Computed values

r2SCAN gives tantalum nitride (TaN) (space group P-6m2, #187) (WC-type structure, in shear on (10-10) along [-12-10], other stresses relaxed) (remark: this method missed its lab check) an ideal shear strength (first maximum of the true stress) of 45.2 GPa and an ideal-strength-to-shear-modulus ratio of 0.197.